DFT results

Calculations on NiAs-type vanadium(II) sulfide (space group #194) with DFT-r2SCAN yield a unit-cell parameter a of 3.176 Å, a cell parameter along the c axis of 6.061 Å, a crystallographic density D_x of 5.206 g cm⁻³ and a mean nearest-neighbour distance of 2.379 Å. When it is measured, a = 3.33, c = 5.82 Å (NiAs type) and the density is 4.89 g/cm³ (hexagonal, theoretical density).
Calculations on palladium monosilicide (space group #12) with DFT-r2SCAN yield an elastic Debye temperature θ_D of 351.6 K.
With WC, we obtain for Ni₅Fe (space group #47) a calculated band gap of 0.0 eV.
With DFT-PBEsol, we obtain for GaPtW₄S₈ (space group #216) a G_Hill of 15.65 GPa, an E_Hill of 45.29 GPa, an elastic constant C11 of 152.4 GPa, an elastic constant C12 of 138.2 GPa, an elastic constant C44 of 26.32 GPa and a Poisson's ratio (Voigt–Reuss–Hill average) of 0.447.
Calculations on CoNi2 (space group C2/m) (-3% uniaxial strain along [010], other dimensions held) with vdW-DF2 yield a total magnetic moment per atom of 0.9 μ_B/atom.
Calculations on CdGeZn₂O₄ (space group #10) with DFT-PBEsol yield a median of the optical transition energies of 4.762 eV and a harmonic mean of the directional hole effective masses of 0.646 m₀.
With LAK, we obtain for NbCrF₆ (space group #123) (FM) a total magnetic moment per atom of 0.2 μ_B/atom.
Calculations on SnHf₄S₄Se₆ (space group #156) with DFT (LDA) yield a calculated lowest direct bandgap of 0.901 eV.